Computed values

[MACE-MPA-0 (machine-learned potential)] CdMn2ZnTe4 (Cm): frequency of the lowest Γ-point optical mode (negative values denote imaginary frequencies) = 29.88 cm⁻¹